{"compound": "CuMn5(PO4)4", "space_group": "P21", "method": "r2SCAN+U shifted to the HSE06 gap", "refractive index nb at 589 nm": 1.76, "n(589 nm) at 40° from c": 1.85, "refractive index at 589 nm in a direction 31° from the a axis": 1.92}
{"compound": "Na6SrCl8 (sodium strontium chloride)", "space_group": "#225", "method": "HSE06", "calculated smallest direct band-gap energy Eg,dir [eV]": 6.59, "calculated Eg (with SOC) [eV]": 6.55}